| Compound | Space group | Case | Theory | Result |
|---|---|---|---|---|
| AlN | Fm-3m | -3% uniaxial strain along [110] | PET-MAD-S 1.6 (machine-learned potential) | strain-induced change in total energy 12.42 meV atom⁻¹; uniaxial tensile stress (negative in compression) -16.63 GPa |
| CuPt2Co3 | C2/m, no. 12 | (001) biaxial strain, ε = -2.25% | EAM (force field) | strain-induced change in total energy 7.488 meV atom⁻¹; mean in-plane stress (negative in compression) -4.540 GPa |
| Pb2ZnBa | I4/mmm, no. 139 | +0.5% uniaxial strain parallel to [110] | MACE-MPA-0 (machine-learned potential) | strain-induced change in total energy 0.074 meV atom⁻¹; uniaxial tensile stress (negative in compression) 0.152 GPa |
| SrRuO3 | Imma | -2% biaxial strain in the (010) plane | PET-OMat-S (machine-learned potential) | strain-induced change in total energy 11.41 meV atom⁻¹; mean in-plane stress (negative in compression) -7.191 GPa |